Within r2SCAN-L, Au2Al [P-62m] is found to have a density of states within about 0.2 eV of the Fermi level of 0.313 states/eV per atom.

Zr2AuAg [P4/mmm] (in the unit cell of Zr2AuZn) was studied in r2SCAN, where its density of states within about 0.2 eV of the Fermi level equals 1.086 states/eV per atom, its mean Fermi velocity equals 4.396 10⁵ m/s, its Drude plasma energy (mean over directions) equals 6.562 eV, its Drude plasma energy (in the basal plane) equals 6.892 eV, its Drude plasma energy (along c) equals 5.848 eV and its resistivity times mean free path, ρλ (mean over directions) equals 6.388 10⁻¹⁶ Ω m².

Within PBEsol, Pd2InCu3 [P4/mmm] (in the unit cell of Pd2AgCu3) is found to have a density of states within about 0.2 eV of the Fermi level of 0.330 states/eV per atom, a Drude plasma energy (mean over directions) of 6.455 eV, a Drude plasma energy (in the basal plane) of 6.308 eV, a Drude plasma energy (along c) of 6.739 eV, a resistivity times mean free path, ρλ (mean over directions) of 9.821 10⁻¹⁶ Ω m² and a resistivity times mean free path, ρλ (in the basal plane) of 9.919 10⁻¹⁶ Ω m².

HfPt3 [Pm-3m] (on the lattice of TiPt3) was studied in vdW-DF2, where its density of states within about 0.2 eV of the Fermi level equals 0.144 states/eV per atom.

Within HISS, YScIn [P4/nmm] is found to have a density of states within about 0.2 eV of the Fermi level of 0.713 states/eV per atom.

titanium(III) nitride ((111) plane strained biaxially by +1.2%) was studied in LAK, where its density of states within about 0.2 eV of the Fermi level equals 0.438 states/eV per atom, its mean Fermi velocity equals 6.866 10⁵ m/s, its energy relative to the unstrained cell equals 5.584 meV/atom and its mean in-plane stress, positive in tension equals 6.867 GPa.

ZrRuIrSi2 [I-4m2] was studied in WC, where its density of states within about 0.2 eV of the Fermi level equals 0.427 states/eV per atom.

Within r2SCAN, A15 Mo3Sn [Pm-3n] (+1.6% biaxial strain in the (110) plane, other dimensions held) is found to have a density of states within about 0.2 eV of the Fermi level of 0.585 states/eV per atom, an energy relative to the unstrained cell of 13.41 meV/atom and a mean in-plane stress, positive in tension of 7.814 GPa.